First-principles data

Formula; Space group; System; Functional; Mean r2SCAN linear-response U [eV]; Metal–ligand ⟨V⟩ (LR, r2SCAN) [eV]
Mn2CrI6 (manganese chromium iodide); Pnnm; element: Cr; r2SCAN+U+V; 5.17; 0.07
CsCuF3 (cesium copper fluoride); I4/mcm; element: Cu; r2SCAN+U+V; 6.37; 1.43
KCoO2 (potassium cobalt oxide); I-42d; element: Co; r2SCAN+U+V; 6.35; 1.49
RbFeO2 (rubidium iron oxide); I-42d; element: Fe; r2SCAN+U+V; 5.80; 1.63
V2F5; P-1; element: V; r2SCAN+U+V; 5.66; 1.23
NiF3 (nickel fluoride); R-3; element: Ni; r2SCAN+U+V; 9.05; 1.46
CsVBr3 (cesium vanadium bromide); P63/mmc; element: V; r2SCAN+U+V; 4.48; -0.03
LiMnCrF6; P42nm; element: Mn; r2SCAN+U+V; 5.06; 1.21
epsilon-FeO(OH); -; element: Fe; r2SCAN+U+V; 5.35; 0.89
MoBr2Cl; Fddd; element: Mo; r2SCAN+U+V; 3.40; 0.21
scacchite (MnCl2); -; element: Mn; r2SCAN+U+V; 4.00; -0.02
Al2Cr2S5; P1; element: Cr; r2SCAN+U+V; 6.32; 0.57